crystal & space group & case & method & no-phonon line energy for electron trapping by the defect in charge state +1 [eV] & reorganization energy for electron capture by the q = +1 defect [eV] & PL peak position for radiative electron capture by the +1 charge state [eV] & PL FWHM (300 K, electron capture, initial charge +1) [eV] \\
\hline
C$_{16}$H$_{12}$K$_2$O$_6$ & P2$_1$/c & missing hydrogen atom, Wyckoff position 4e at (0.19, 0.71, 0.24) & r2SCAN+rVV10 with HSE06 band edges & 2.63 & 1.29 & 1.34 & 0.76 \\